Calculated properties

We ran HSE06 (partly with r2SCAN force constants) + T-matrix and Boltzmann transport on Al at an interstitial site in monoclinic Ga₂O₃ (+3 charge state, 1 × 10²⁰ defects per cm³, excluding scattering by free carriers, isotropic average) (remark: the same calculation in r2SCAN missed its lab check on dopants that give free carriers; the defect's scattering is probably a little low; probably a little high, from the phonon mesh) and found that its reduction of the lattice thermal conductivity at 300 K is 32 % and its added thermal resistivity at 300 K is 28 m K/kW.
We ran HSE06 (partly with r2SCAN force constants) + T-matrix and Boltzmann transport on a Mn dopant on a Si site in 4H-SiC (1×10²⁰ defects per cm³ on Si k sites of the 4H polytype, -1 charge state, 4 unpaired electrons each, excluding scattering by free carriers, orientationally averaged) (remark: the same calculation in r2SCAN missed its lab check on dopants that give free carriers; the defect's scattering is probably a little low; leaves out scattering by the defect's spin or reorientation; rough, as its electronic state depends on the k-points) and found that its reduction of the lattice thermal conductivity at 300 K is 62 % and its added thermal resistivity at 300 K is 3.5 m K/kW.
We ran r2SCAN + T-matrix and Boltzmann transport on Ta on Al's site in AlSb (F-43m) (neutral, 2 unpaired electrons, 1e20 defects/cm³) (remark: this method missed its lab check; leaves out scattering by the defect's spin or reorientation) and found that its reduction of the lattice thermal conductivity at 300 K is 63 % and its added thermal resistivity at 300 K is 27 m K/kW.
We ran PBEsol (partly with r2SCAN force constants) + T-matrix and Boltzmann transport on Mn on Ga's site in wurtzite GaN (P63mc) (charge +2, 2 unpaired electrons, no free-carrier scattering, 1e20 defects/cm³, averaged over directions) (remark: the same calculation in r2SCAN missed its lab check on dopants that give free carriers; the defect's scattering is probably a little low; leaves out scattering by the defect's spin or reorientation; the change in the bonds probably reaches beyond the atoms calculated; from a small supercell, whose images affect the defect strongly) and found that its reduction of the lattice thermal conductivity at 300 K is 35 % and its added thermal resistivity at 300 K is 2.3 m K/kW.